At the optB86b-vdW level, a bilayer of GaSe-type GaInSe2 (Se-Ga-In-Se from the bottom) on SnSe2 sliding from AbC AccA to AbC BaaB stacking (sites labeled bottom to top, uppercase for anions and lowercase for cations, strained to the same lattice parameter) (remark: not checked against measurements) shows a cell parameter a of 3.862 Å, a change in the electrostatic potential jump, upper minus lower vacuum of -95.3 mV and a switchable P_2D (half the absolute change in vertical dipole per area) of 0.422 pC/m. At the HSE06 ΔSCF on r2SCAN+rVV10 geometries level, an F atom (in C5H5F3O2; bonded to C; one of 3 alike) of reacted trifluoroacetylacetone (enol) (turned into C6H8F3O2 (with CH3 from the slab, on Si)) on α-cristobalite SiO2(101) slab terminated by 2.4 Me3SiO and 2.4 OH groups per nm² of surface (adsorbed at a surface density of 0.61 × 10¹⁴ per cm²) (remark: its lab check passed, but had no case like this; one of several forms of this termination; other products may be lower) shows an E_B(F 1s) (adsorbate-free surface E_vac = 0, calibrated to one experimental line) of 692.63 eV. According to HSE, N on O's site in amorphous In-Ga-Zn oxide (In:Ga:Zn = 2:2:1) (mean over 3 sites with 1 In + 2 Ga around the replaced O) (remark: a learned potential made the glass; not checked against measurements, and a related check on crystals missed; a single hole may be bound too weakly) has an E_c − ε(1+/0) of 0.92 eV and an ε(1+/0) − E_v of 1.56 eV. At the r²SCAN level, a Cd_In center in c-In2O3 (In site surrounded by 6 O atoms averaging 2.19 Å away, m_tot(q = +1) = 2 μB, m_tot(q = 0) = 1 μB) (remark: the same atoms are lower as another defect; the host itself traps this carrier about as well; this method missed its lab check) shows an ε(1+/0) − E_v of 0.01 eV and an E_c − ε(1+/0) of 1.66 eV. At the HSE level, a non-defective Si-O bond near the SiO2-on-GaN interface (polar faces) (1.3 Å into the amorphous SiO2 from interface 1, the Ga face, (0001), of GaN against SiO2, total charge 0, reaction: Si-O + NH3 → Si-NH2 + H-O) (remark: one path at one site in one model; the molecule starts bonded to another atom; not checked against measurements) shows a ΔE‡ (forward) of 3.41 eV and a reaction energy of 0.36 eV. According to LAK on r2SCAN geometries, an O atom (of a hydroxyl; neighbours Zn at 1.92 Å (which has 4 O), Zn at 2.03 Å (5 O), Zn at 2.15 Å (4 O); H at 0.973 Å; 0.97 Å from the defect) at interstitial H (charge +1; as a hydroxyl; nearest metals Zn at 2.4 Å, Zn at 2.5 Å, Zn at 2.7 Å, Zn at 2.8 Å and Ga at 3.1 Å) in In-Ga-Zn oxide (amorphous, 3:1:2 metal atomic ratio) (remark: such values missed their lab check; a learned potential made the glass) has a C_Q(¹⁷O) of -5.99 MHz and an electric field gradient asymmetry parameter of 0.65. According to rev-vdW-DF2, subsurface B_i beneath Al/Rh-terminated RhAl(110) (B: 1.3 at./nm², strongest-binding site ≤ 2.15 Å deep) has a ν_min(B) (lowest of 3 modes, fixed host) of 471 cm⁻¹, a middle of three vibrational eigenfrequencies with only the B atom free to move of 482 cm⁻¹ and a B local vibrational mode (LVM) frequency, highest of three, host frozen of 552 cm⁻¹. At the r2SCAN ΔSCF on HSE06 geometries level, an O atom (bonded to 2 Si at 1.61 to 1.62 Å with an angle of 152°; 3.0 Å from the defect's centre; 2.4 Å into the amorphous SiO2 from the Si0.75Ge0.25/SiO2 interface at the channel's upper face) at a Si dangling bond (backed by one Ge, one O and one Si) with added S (charge -1; 0.2 Å into the Si0.75Ge0.25 from the Si0.75Ge0.25/SiO2 interface at the channel's upper face) in a stack of HfO2/SiO2 on Si0.75Ge0.25(001) strained to Si (remark: atoms' shifts narrowly missed their lab check; one small model of the interface; the alloy is an ordered stand-in) shows a ΔE_B(O 1s) relative to the same atom in the defect-free system of -0.44 eV. At the HSE level, a Si_Al center in theta-Al2O3 (Al site surrounded by 4 O atoms averaging 1.77 Å away, m_tot(q = 0) = 1 μB, m_tot(q = -1) = 0 μB) (remark: one charge is never the lowest (negative U); from an extrapolated curve; such barriers missed their lab check, and real ones can be far lower) shows a Marcus barrier for electron capture in charge state 0 of 0.24 eV. At the rev-vdW-DF2 level, the band of the C-H stretch of CH3 bonded to N (the 3rd highest in wavenumber of 3 such; one mode per cell) at the reacting site after the step SiMe3* → SiMe2* + Me* (earlier: SiMe3(NMe2) dissociates at its bond to NMe2) on clean Ru(0001) (1.0 nm² surface cell) (remark: the product may have lower forms) shows a mean bond distance of the stretching bonds of 1.121 Å. According to RPBE//r2SCAN+rVV10, the etch step (*Ge)(*GeH)2GeH + HCl(g) → (*GeH)2GeHCl + *GeH (HCl breaking the Ge-Ge back bond) on Ge(110):H (1 H per top Ge) (cell area 1.36 nm²) (remark: not checked against measurements) has a reactant adsorption energy (negative if bound) of 0.05 eV and a reaction energy from separated reactants to product of 0.25 eV. According to PBEsol on r2SCAN geometries, Os migration by the vacancy mechanism in HfC (Fm-3m) (on C's site, paired with a vacancy of C) (remark: not checked against measurements; activation energies built on it missed their lab check) has a migration energy for three-dimensional diffusion of 2.58 eV and an E_saddle,max (solute hops) − E_min (solute–vacancy pair) of 0.53 eV. At the GGA-PBEsol level, random substitution of silicon by sulfur in NiSi (Pnma) (12% of Si sites, equivalent to 6.2 per 100 total lattice sites) shows a typical S–S NN distance of 3.23 Å, a typical nearest-neighbor distance from S to Si of 2.74 Å, a typical nearest-neighbor distance from S to Ni of 2.20 Å, a typical Si–Si NN distance of 2.64 Å, a typical nearest-neighbor distance from Si to Ni of 2.27 Å and a typical Ni–Ni NN distance of 2.62 Å. At the HSE06 on r2SCAN+rVV10 geometries level, an antiparallel-stacked AlTe bilayer (GaSe structure) in AbbA/BaaB stacking (stacking order: bottom → top, anions: uppercase) (remark: not checked against measurements) shows a calculated energy band gap of 2.0 eV. According to r²SCAN, S migration by the interstitial mechanism in rutile GeO2 (P42/mnm) (path: the lowest for long-range travel along one line, charge 0) (remark: a rival form or path lies close; not checked against measurements) has a volume of migration, defined as +∂E_m/∂p of -1.9 Å³, a rate of change of the diffusion barrier with equibiaxial tensile strain in the (001) plane of 137 meV/% and a strain derivative of the migration barrier for uniaxial stress along [100] (tensile strain positive) of 36 meV/%. According to r2SCAN with half a core hole, an O atom (neighbours Zn at 2.04 Å (which has 4 O), In at 2.11 Å (6 O), In at 2.30 Å (6 O), In at 2.36 Å (6 O)) in In-Ga-Zn oxide (amorphous, 5:1:6 metal atomic ratio) (defect-free quenched configuration #7, spectral broadening 1 eV, measured ZnO peak used as the energy calibration standard) (remark: not checked against measurements; a learned potential made the glass) has an O K-edge absorption cross section at the 1st of 2 peaks of 1.39 Mb and an O K-edge absorption cross section at the 2nd of 2 peaks of 0.81 Mb. At the PBEsol on HSE06 geometries level, Cl at the C position next to vanadium at the Si position in 4H-CSi (P6_3mc) (4H polytype, charge -1, spin 3/2, on the hexagonal site of C and the hexagonal site of Si, about Cs symmetry, nucleus: Cl with 2 Si at 2.19 to 2.20 Å and 1 V at 2.34 Å, part of the defect, 2.34 Å from the atom with the most spin) (remark: the isotropic part lacks core polarization; in a test radical the isotropic part was over 25% off the all-electron value) shows a ³⁵Cl isotropic hyperfine coupling constant of 7.40 MHz and an anisotropic ³⁵Cl hyperfine parameter b (A∥ = a + 2b) of 0.94 MHz. According to HSE, a Si_As-Zn_Ga pair in zinc-blende AsGa (F-43m) (charge -1, spin 1/2, about C3v symmetry, nucleus: Si with 3 Ga at 2.38 Å and 1 Zn at 2.55 Å, part of the defect and with the most spin) (remark: the isotropic part lacks core polarization) has a ²⁹Si a_iso of -40.6 MHz and a silicon-29 dipolar hyperfine coupling constant (A∥ − A_iso)/2 of -47.9 MHz. According to PBE0-D3(BJ)/SMD//B3LYP-D4 with no outer waters, the aqueous conversion of [Cu(C6H12NO4)(H2O)2]⁺ (distorted octahedral, doublet, ligand bound by 2 alcohol OH, 1 amine N and 1 carboxyl O, protonated at coordinated alcohol O ×2) to [Cu(C6H12NO4)(H2O)]⁺ (square pyramidal, doublet, ligand bound by 2 alcohol OH, 1 amine N and 1 carboxyl O, protonated at coordinated alcohol O ×2) (balanced by liquid water; ligand, in any protonation state: bicinate) (remark: not checked against measurements) has a change in standard Gibbs free energy at 25 °C of -1.5 kJ mol⁻¹. According to LAK ΔSCF on r2SCAN geometries, an O atom (of a hydroxyl; neighbours Zn at 2.02 Å (which has 4 O), Zn at 2.11 Å (5 O), Ga at 2.23 Å (4 O); H at 0.967 Å; 0.97 Å from the defect) at interstitial H (charge -1; as a hydroxyl; nearest metals Ga at 2.5 Å, Zn at 2.5 Å, Zn at 2.5 Å, Ga at 3.0 Å and Ga at 3.0 Å) in amorphous Ga-Zn oxide (Ga:Zn = 2:1) (remark: a learned potential made the glass; metals trap two of the electrons; includes a lasting rearrangement of the glass; without the cell's charged background, about 0.2 eV higher per unit of positive charge) has a XPS chemical shift ΔE_b of the O 1s level relative to its mean in the defect-free film of 0.49 eV. At the r²SCAN level, an O atom (bonded to 2 In and 1 Ga; 2.85 Å from the defect) at an O vacancy holding one H (charge +1; as H on metal; the missing O was bonded to 3 In and 1 Ga; nearest metals Ga at 1.9 Å, In at 2.3 Å, In at 2.5 Å, In at 2.8 Å and In at 3.5 Å) in In-Ga-Zn oxide (amorphous, 10:1:1 metal atomic ratio) (remark: such values missed their lab check; a learned potential made the glass) shows a C_Q(¹⁷O) of 5.01 MHz and an electric field gradient asymmetry parameter of 0.33. According to HSE, interstitial Ag in monoclinic HfO2 (P21/c) (with the pure elements as reservoirs) (remark: a lower state may be missing; not checked against measurements) has a defect formation energy ΔH_D,q (q = +2, E_F = E_V) of 0.20 eV. At the B3LYP-D4/C-PCM with no outer waters level, the monocation [Ti(C4H4O6)(H2O)4]⁺ in water solution (octahedral, doublet, ligand bound by 1 alcohol O and 1 carboxyl O, protonated at alcohol O and carboxyl O; ligand, in any protonation state: L-tartrate) shows a Ti–O_alcohol distance to the ligand of 1.864 Å, a Ti–O(carboxyl) distance of 2.075 Å, a shortest titanium–water bond length of 2.101 Å and a maximum Ti–O(water) bond length of 2.147 Å. According to rev-vdW-DF2, the band of the twist of SiH2 bonded to two Ge (one mode per cell) at the reacting site before the step SiH2* → SiH* + H* (bridging neighbouring atoms of two dimers in one row (Ge and Ge)) on 2×1 Si(001) surface (clean except at the reaction site) (2.4 nm² surface cell) (remark: not checked against measurements) has an infrared band strength per cell for out-of-plane polarisation of 0.0 km/mol.